## Ga dangling bond (backed by three As) with Ge in place of the Ga near the interface of Al2O3 on In0.5Ga0.5As(110), 0.8 Å into the In0.5Ga0.5As from interface 2, the lower (110) face of In0.5Ga0.5As against Al2O3
DFT-HSE06 results
remark: one site in one model; this method missed its lab check
transition level above valence band of In0.5Ga0.5As (+2/+1): 0.01 eV
transition level above valence band of In0.5Ga0.5As (+1/0): 0.20 eV

## LaF3(0001) slab, ligand transfer F* + Al(CH3)3 → CH3* + AlF(CH3)2, which hands CH3 to a top La atom (originally bonded to 9 F; already with 2 CH3 in place of as many F), 1.33 nm² cell
RPBE//r2SCAN+rVV10 results
remark: r2SCAN+rVV10 missed its lab check on barriers; a higher saddle may lie on the way; the barrier may be largely the molecule's release from another site
activation barrier (from the adsorbed state): 1.69 eV
transition-state energy (relative to the separated reactants): 1.52 eV
reverse barrier (from the adsorbed products): 0.56 eV

## cubic ScAl (Pm-3m), Co impurity, rich limits set by the pure elements or spontaneous vacancies, ignoring other compounds
RPBE on r2SCAN geometries results
remark: the same calculation in r2SCAN missed its lab check; this route is in doubt
equilibrium activation energy of diffusion by Al vacancies, from its most stable site (Sc-rich): 2.65 eV
equilibrium activation energy of diffusion by Al vacancies, from its most stable site (Al-rich): 3.78 eV

## bilayer of PtSSe (Se-Pt-S from the bottom) on PtSSe (S-Pt-Se from the bottom) in AbC BcA stacking, sites lettered from the bottom, anions in capitals
HSE06 on r2SCAN+rVV10 geometries results
remark: not checked against measurements
calculated band gap: 1.81 eV

## rutile germanium dioxide, defect pair of the H interstitial and N on the O site, charge 0, Cs symmetry, atom: the defect's H, with 1 N as neighbours
DFT-r2SCAN results
distance H···O (to the nearest acceptor that the N-H faces): 1.98 Å
distance N···O (to the nearest acceptor that the N-H faces): 2.98 Å
angle N-H···O (to the nearest acceptor that the N-H faces): 169 degrees

## α-AlF3 (R-3c), Nb on Al's site
DFT-HSE06 results
highest stable charge: 2 e
lowest stable charge: -1 e

## m-zirconia, Se on the O site, on the O site with 4 Zr neighbours at a mean 2.21 Å, net spin 0 μB at charge +4 and 1 μB at charge +3, in a metastable form at charge +3
HISS results
remark: it has rearranged away from the named sites; one charge is never the lowest (negative U); the carrier changes its orbital on the way; from an extrapolated curve; such barriers missed their lab check, and real ones can be far lower
classical capture barrier from the configuration-coordinate curves (electron capture at charge +4): 0.07 eV

## Al(C2H5)–Br bond-breaking step Al(C2H5)Br* → Al(C2H5)* + Br* on Al-terminated D023-ZrAl3(110)
rev-vdW-DF2 results
remark: this method missed its lab check
activation barrier from the adsorbed reactant: 0.07 eV